Computed values

Crystal; System; Theory; La–O(carboxy) WBI; Wiberg bond index between La and the amine N of the ligand; Lowest La–OH2 Wiberg bond index; Largest La–water Wiberg bond order
[La(C2H4NO2)2(H2O)5]⁺ cation in water; "capped square antiprismatic, singlet, ligand bound by 2 amine N and 2 carboxyl O; ligand, in any protonation state: glycinate"; ωB97M-V/SMD//B3LYP-D4 with no outer waters; 0.34; 0.27; 0.21; 0.24